Computed values

[r2SCAN+U] Ba2NiO5Zn (P-62m, no. 189): mass of O2 liberated in step 1 per unit mass of starting material = 3.3 %
[r2SCAN+U] Ba7Co4O24Sb4Sr (Amm2, no. 38): mass of O2 liberated in step 1 per unit mass of starting material = 0.2 %
[r2SCAN meta-GGA] K3BiPa2O9 (Cmmm): mass of O2 liberated in step 1 per unit mass of starting material = 1.7 %
[r2SCAN+U] Hg4O25Ta4Ti6 (P2/c, no. 13): mass of O2 liberated in step 1 per unit mass of starting material = 2.2 %